Within RPBE, F interstitial at the coincidence-site interface between Si-terminated NiSi2(111) and Ta-terminated WC-type TaN(0001) (solute coverage 1 atom per 0.88 nm², 7:12 coincidence cell, 10.9° rotation, TaN strained -1% and -1%) (remark: the same calculation in r2SCAN missed its lab check; an idealized interface, with no sites tried inside the TaN; the conductor would break within itself first) is found to have a Rice-Wang ΔW_sep per solute, solute retained on the cleaved NiSi2 surface (< 0 embrittling) of -2.24 eV. manganese substituting for nickel at the Σ7 (321)[-111] symmetric tilt grain boundary in CsCl-type NiAl (1 solute atom per 0.92 nm²) was studied in RPBE (remark: not checked against measurements), where its ΔW_sep per solute atom (Rice-Wang), solute at the most stable site of either fracture surface, negative for embrittlement equals 0.03 eV. Within rev-vdW-DF2, substitutional Ru (for Sc) at the Al3Sc(111)‖BLG coincidence interface (interfacial area of 0.87 nm² per solute, 3:16 surface-cell matching, rotated 30°, strains of 1.8% and 1.8% applied to the graphene) (remark: the same calculation in r2SCAN missed its lab check; an idealized interface, with no sites tried inside the graphene) is found to have a Rice-Wang ΔW_sep per solute, solute retained on the cleaved Al3Sc surface (< 0 embrittling) of -0.03 eV. Cu segregant at the N-terminated Rh(111)/WC-type TaN(0001) coincidence interface (solute coverage 1 atom per 1.00 nm², 16:13 coincidence cell, 13.9° rotation, TaN strained 1.5% and 1.5%) was studied in RPBE (remark: the same calculation in r2SCAN missed its lab check; an idealized interface, with no sites tried inside the TaN; the fracture surfaces are metastable), where its ΔW_sep per solute atom (Rice-Wang), solute on the Rh fracture surface, negative for embrittlement equals 0.13 eV. Al segregated at the Σ9 (114)[1-10] symmetric tilt grain boundary in bcc W (1 solute atom per 0.85 nm²) was studied in r2SCAN (remark: only its sign was checked against measurements), where its change in ideal work of separation per segregant atom, Rice-Wang thermodynamic model, segregant remaining at its as-fractured site (negative if embrittling) equals -1.15 eV and its change in work of separation per unit area (solute left in its as-cleaved position) equals -0.22 J m⁻². Within r2SCAN, Ag at the [1-100](11-22) STGB in hcp Ru (tilt axis [1-100], boundary plane (11-22)) (1 solute atom per 0.95 nm²) (remark: only its sign was checked against measurements; the host has moments that may be an artifact) is found to have a change in ideal work of separation per segregant atom, Rice-Wang thermodynamic model, segregant remaining at its as-fractured site (negative if embrittling) of -1.70 eV and a change in work of separation per unit area (solute left in its as-cleaved position) of -0.29 J m⁻². In solute at a Σ27 [1-10](115) symmetric tilt GB in FCC Cu (1 solute atom per 1.00 nm²) was studied in RPBE (remark: only its sign in r2SCAN was checked against measurements), where its ΔW_sep per solute atom (Rice-Wang), solute at the most stable site of either fracture surface, negative for embrittlement equals -0.57 eV. Within r2SCAN, interfacial Mn in the Ir(111)/N-TiN(111) coincidence interface (N-terminated TiN) (solute coverage 1 atom per 1.02 nm², 16:13 coincidence cell, 13.9° rotation, TiN strained 0.8% and 0.8%) (remark: this method missed its lab check; an idealized interface, with no sites tried inside the TiN) is found to have a ΔW_sep per solute atom (Rice-Wang), solute on the Ir fracture surface, negative for embrittlement of -0.77 eV and a change in ideal work of separation per area, solute remaining on the Ir surface of -0.12 J m⁻².